At the HISS level, MgScPdZn intermetallic in Imm2 (remark: doubtful: it includes the strain energy of another functional's geometry) shows a formation energy referenced to the Fm$\bar{3}$m phases of Sc$_2$PdZn and Mg$_2$PdZn of -12.82 meV/atom. According to r2SCAN+SOC, Mg2Sc4Pd3Zn3 in Imm2 (remark: doubtful: it includes the strain energy of another functional's geometry) has a formation energy referenced to the Fm$\bar{3}$m phases of Sc$_2$PdZn and Mg$_2$PdZn of -20.14 meV/atom.